{"compound": "Mg1 Pt2 Si2 Y1", "space_group": "P-3m1", "method": "LDA", "mean atomic volume [Å³ per atom]": 17}